We ran LDA on a (110)-oriented surface of TaMoNiAl (F$\bar{4}$3m) (4.3 Å slab) and found that its electron work function is 4.4 eV.